First-principles data

We ran ωB97M-V/C-PCM//B3LYP-D4 on the aqueous oxidation of the Si-Si bond of Si(OH)3-SiH3 (a cluster model of silicon) by H2O2 with F⁻ (nonconcerted oxidation, 3 additional explicit H₂O, 1 M preformed etchant complex) (remark: this method missed its lab check) and found that its Gibbs energy of activation at 25 °C taken as the largest increase from the reactants or any preceding minimum is 70.9 kJ/mol and its common logarithm of the transition-state theory (TST) rate per bond per second with 1 molar pre-associated etchant at 25 °C is 0.4.

When the SiCl3CH2CHCH2* → CH2CHCH2* + SiCl3* reaction on silicon-terminated MnP-type RhSi(011) (axes b < a < c) is calculated with r2SCAN+rVV10//rev-vdW-DF2 (remark: the same calculation in rev-vdW-DF2 missed its lab check), the forward barrier E_a,fwd, referenced to the adsorbed reactant is 1.54 eV and the TS energy vs. gas-phase reactant is 0.29 eV.

We ran r2SCAN+rVV10//rev-vdW-DF2 on the SiClI3/TiSi2(021) adsorption system (C49 phase, Si outermost layer, axes ordered a < c < b) (remark: the same calculation in rev-vdW-DF2 missed its lab check on binding energies; some starts fell apart, so it may be short-lived) and found that its ΔG of adsorption at 200 °C and a pressure of 10 Pa, harmonic adsorbate model is 0.77 eV, its ΔG of adsorption at 300 °C and a pressure of 10 Pa, harmonic adsorbate model is 1.04 eV and its ΔG of adsorption at 400 °C and a pressure of 10 Pa, harmonic adsorbate model is 1.30 eV.

We ran scalar-relativistic r2SCAN on a free pair of neutral silicon and rhenium atoms (lowest state found, φ defined by V(r) = (Z_1Z_2e²/4πε_0r)φ(r)) (remark: not checked against measurements) and found that its screening function φ(0.25 Å) is 0.162, its screening function φ(0.3 Å) is 0.124, its screening function φ(0.35 Å) is 0.0967, its screening function φ(0.4 Å) is 0.0769, its screening function φ(0.45 Å) is 0.0615 and its screening function φ(0.5 Å) is 0.0493.